DFT results

* NiPt3 [P4/nmm, #129]: DFT-PBEsol calculated energy gap 0.00 eV
* Pd20AgAu3 [I4/mmm], +0.8% uniaxial strain along [110]: DFT-r2SCAN calculated energy gap 0.00 eV
* CaIrAl4Si2 [P4/mmm]: DFT (LDA) calculated energy gap 0.00 eV
* Sn4Se3SC4N4F4 [Pm, #6], +1.5% biaxial strain in the (001) plane: GW (G0W0@PBEsol) calculated energy gap 3.82 eV
* GeSiO4 [Fdd2], -1.5% uniaxial strain along [001]: r2SCAN0 calculated energy gap 7.61 eV
* nickel diselenide [Pbca, #61]: DFT-HSE06 calculated energy gap 0.00 eV
* Ge6Se5Te [C2/m, #12], at 4 GPa: BLYP calculated energy gap 0.36 eV
* AlBN2 [P3m1, #156]: DFT-r2SCAN calculated energy gap 4.88 eV